[RPBE//rev-vdW-DF2] reaction Ru(hfac)2(CO)2* → Ru(hfac)2(CO)* + CO* on Ru(0001) precovered with 23.9 B per nm², 1.59 nm² cell, hfac: hexafluoroacetylacetonate (remark: the barrier may be too high, as the path starts above the reactants' lowest state; the search may have missed a lower arrangement of the layer; the reactant is unbound in this method, so this means little): forward barrier E_a,fwd, referenced to the adsorbed reactant = 1.99 eV